First-principles data

Task: estimate the transition-state theory on r2SCAN+rVV10 result for the reaction GeH4(g) → GeH3* + H* (dissociative adsorption) at two top atoms that surface each other across a trough (bare Si and bare Si) on otherwise H-covered Si(110) (1.25 nm² cell) (remark: this method missed its lab check on barriers; a barrierless path may exist; the saddle may be that of another motion).
Answer: base-10 logarithm of the per-site rate (s⁻¹, per free site) of barrier crossing from the gas at 1 Torr and 400 °C 2.7, base-10 logarithm of the per-site rate (s⁻¹, per free site) of barrier crossing from the gas at 1 Torr and 600 °C 2.8, base-10 logarithm of the per-site rate (s⁻¹, per free site) of barrier crossing from the gas at 1 Torr and 800 °C 2.8 and base-10 logarithm of the per-site rate (s⁻¹, per free site) of barrier crossing from the gas at 1 Torr and 1000 °C 2.9

Q: What does HSE06 ΔSCF on r2SCAN+rVV10 geometries give for a C atom (in C2H6Al; bonded to 3 H and Al, and to Hf of the surface) of reacted AlMe3 (split into C2H6Al (on Hf and O) and CH3 (on Hf)) on clean m-HfO2(001) (coverage 0.95 × 10¹⁴ cm⁻²) (remark: its lab check passed, but had no case like this; the surface is metastable, as it has a lower form; other products may be lower)?
A: The C 1s core ionization energy (relative to the vacuum level of the surface with no adsorbate, calibrated using one experimental peak) is 289.12 eV.

Q: What does PBEsol give for the band of the umbrella of GeH3 bonded to Si (one mode per cell) at the reacting site after the step GeH4(g) → GeH3* + H* (at the two atoms of one dimer (bare Si and bare Si)) on clean Si0.75Ge0.25(001)-2×1 (cell covering 2.4 square nanometres) (remark: not checked against measurements; the product may have lower forms; rough, from few k-points)?
A: The IR intensity per cell summed over both in-plane directions is 180 km/mol.

Task: estimate the binary-encounter-Bethe (BEB) theory on Hartree-Fock orbitals with an ωB97M-V threshold result for gaseous Sc(SiH3)3 (name: tris(silyl)scandium) (remark: not checked against measurements; Hartree-Fock's electronic state may differ from DFT's).
Answer: electron-impact ionisation rate coefficient for Maxwellian electrons at kT = 2 eV 9.9e-16 m³/s, electron-impact ionisation rate coefficient for Maxwellian electrons at kT = 3 eV 6.6e-15 m³/s, electron-impact ionisation rate coefficient for Maxwellian electrons at kT = 5 eV 3.6e-14 m³/s and electron-impact ionisation rate coefficient for Maxwellian electrons at kT = 10 eV 1.6e-13 m³/s

Task: estimate the rev-vdW-DF2 result for an ordered monolayer of the thiol C4H10S (R-SH → RS* + ½ H2, R = butyl) on bare Ag(111) (5.56 molecules per nm², 2 per cell) (remark: this kind of calculation missed its lab check; without the metal adatoms that real thiolates bind).
Answer: molecular layer thickness, taken as the vertical distance from the uncoated surface's top atom to the layer's top atom, H not counted 7.1 Å

Task: estimate the transition-state theory on r2SCAN+rVV10 result for the reaction O-H* + HfCpCl3 → O-HfCl3* + CpH (HfCpCl3 = trichloro(cyclopentadienyl)hafnium) at a full inhibitor layer of (dimethylamino)trimethylsilane (bound by SiMe3(NMe2) + H* → SiC3H9* + C2H7N; 2.8 per nm²), less one molecule per cell, on amorphous SiO2 with 4.1 OH/nm² (supercell area 1.45 nm², p_gas = 10 Pa) (remark: not checked against measurements; one patch of a glass that a learned potential made; the slab has a lower form; with estimated vibrations).
Answer: log10(r_net / s⁻¹) per site at 150 °C, competing reactions neglected -11.0, log10(r_net / s⁻¹) per site at 250 °C, competing reactions neglected -9.4 and log10(r_net / s⁻¹) per site at 350 °C, competing reactions neglected -8.3

Task: estimate the PBEsol ΔSCF on r2SCAN+rVV10 geometries result for a C atom (bonded to H and 2 C, and to 2 Ru of the surface; one of 3 alike) of intact adsorbed Mo(C6H6)2 on bare Ru(0001) (coverage 0.99 per nm²) (remark: not checked against measurements; partly dissociated, with a bond stretched by over 18%; at best metastable, as a reacted form is lower).
Answer: core-level C 1s binding-energy shift (relative to C bonded to H, 2 C and Mo in gaseous Mo(C6H6)2, after adding the adsorbate-free surface's work function) 0.00 eV

Q: What does PBEsol give for the anatase phase of TiO2 (stress-free, space group I41/amd, the ideal anatase cell's axes a ≤ b, single domain at 0 K and fixed strain) (remark: the same calculation in r2SCAN+rVV10 missed its lab check)?
A: The zero-frequency relative permittivity along a is 63.1, the static permittivity in the b direction is 63.1 and the static k value in the c direction is 29.6.

Task: estimate the rev-vdW-DF2 result for CH3OH* → CH2OH* + H* on Ir(111) precovered with 3.9 F/nm² (1.03 nm² of surface per periodic cell).
Answer: carbon-hydrogen distance in the activated complex (bond being broken) 1.47 Å, imaginary frequency of the transition state (magnitude, rigid slab) 723 cm-1, transition-state net Bader charge of the adsorbate 0.26 e and ZPE correction to the forward barrier -0.14 eV

Task: estimate the LDA result for 2L α-In2Se3 (AbBcA/BaCcB, tetrahedral sides outward) (vertical pressure Pz = 8 GPa, site labels in bottom-up order, uppercase anions) (remark: not checked against measurements; rough, as the gap is nearly or fully closed; a layer's own planes slip at some shifts, so it may keep its form only by symmetry; the stacking is a saddle in r2SCAN+rVV10 once the layers' own planes may shear).
Answer: interlayer distance between facing atomic planes 2.229 Å, Δφ (electrostatic potential in vacuum, above minus below) 86.8 mV, rigid-layer shear (C) mode frequency 28.1 cm-1, rigid-layer breathing mode frequency 49.5 cm-1 and mean on-site electrostatic potential of the top layer with respect to that of the bottom layer 87.8 mV

Task: estimate the RPBE//r2SCAN+rVV10 result for the reaction toluidine → C7H8N* + H* (by N-H scission; toluidine = p-toluidine) on bare Mo(110) (1.12 nm² cell) (remark: r2SCAN+rVV10 missed its lab check on barriers).
Answer: activation energy from the adsorbed state 0.85 eV and TS energy relative to separated reactants -0.32 eV

Q: What does rev-vdW-DF2//r2SCAN+rVV10 give for the reaction Al* + 3 F* + 2 SiBr4(g) → Al vacancy + AlFBr2(g) + 2 SiFBr3(g) at a top Al atom (originally bonded to 2 O and 2 F) on amorphous-phase Al2O3, θ(F) = 7.2 nm⁻² (simulation cell with a 1.11 nm² cross-section parallel to the surface) (remark: r2SCAN+rVV10 missed its lab check on which materials etch; one patch of a glass that a learned potential made; the surface is metastable, as it has a lower form)?
A: The overall energy of reaction per atom etched is 2.29 eV.

Task: estimate the HSE06 on r2SCAN geometries result for Cu interstitial at the perfect screw dislocation in Ge [Fd-3m] (Burgers vector 1/2⟨110⟩, line along ⟨110⟩, core structure: glide set, reconstructed with a double period, one defect per 16.1 Å of line) (remark: the same calculation in r2SCAN missed its lab check in Si; the clean core has a lower form, which was corrected for; an electronic state is unsure).
Answer: segregation energy to the dislocation for charge state +1, sign chosen so that positive means attraction 0.60 eV

Task: estimate the PBEsol result for the Cu_Si defect in NbSi2 (niobium silicide) [P6222] (remark: not checked against measurements).
Answer: defect formation energy relative to the lowest-energy Cu site at the Nb-rich limit where a native defect becomes spontaneous 0.00 eV, defect formation energy relative to the lowest-energy Cu site at the Si-rich limit where a native defect becomes spontaneous 2.32 eV and formation energy relative to the most stable Cu site, at the midpoint of the chemical potential range 0.00 eV

Task: estimate the HSE06 ΔSCF on r2SCAN geometries result for an O atom (neighbours In at 2.05 Å (which has 4 O), In at 2.05 Å (5 O), In at 2.07 Å (5 O)) in amorphous phase of In-Ga-Zn-O with 10:1:1 cation stoichiometry (defect-free, melt-quenched sample 3) (remark: not checked against measurements; a learned potential made the glass).
Answer: O 1s binding energy relative to the average for oxygen in the defect-free film 0.08 eV

Task: estimate the r2SCAN+rVV10 result for initially bare wurtzite ZnO(10-10) with 4.5 O per 100 Å² each replaced by 2 F (simulation cell with a 1.34 nm² cross-section parallel to the surface).
Answer: average Bader charge, before surface modification, on surface Zn atoms that receive 1 added F 1.28 e, ⟨q_Bader⟩ after modification, surface Zn coordinated by 1 added F 1.32 e, initial mean bond distance to back-bonded O neighbors, intact bonds, for surface Zn that takes up 1 added F 1.952 Å and avg. Zn-O back bond length, modified surface, intact bonds, surface Zn with 1 added F 1.946 Å